First-principles data

1. PbO2 (Pnma), substitutional palladium on the lead site (Pd_Pb), 1-in-8 replacement: r2SCAN a-axis length 8.132 angstrom, b-axis lattice constant 3.438 angstrom, unit cell dimension c 5.607 angstrom, average distance from the dopant site to its 7 nearest neighbors 2.179 angstrom, relative change in volume per atom -2.523 %
2. FeZn13 (C2/m), substitutional gallium on the zinc site (Ga_Zn) (site 1 of 5), Ga doping level: 7.69%: r2SCAN a-axis length 10.57 angstrom, b-axis lattice constant 7.678 angstrom, unit cell dimension c 4.906 angstrom, average distance from the dopant site to its 12 nearest neighbors 2.677 angstrom, relative change in volume per atom 0.506 %
3. SnGe4Te5 (Cm), P substituting for Te (site 5 of 5), 1 in 15: PBEsol a-axis length 7.417 angstrom, b-axis lattice constant 4.160 angstrom, unit cell dimension c 17.25 angstrom, average distance from the dopant site to its 6 nearest neighbors 2.705 angstrom, relative change in volume per atom -2.804 %
4. Ga4NP3 (P3m1): r2SCAN a-axis length 3.696 angstrom, unit cell dimension c 12.15 angstrom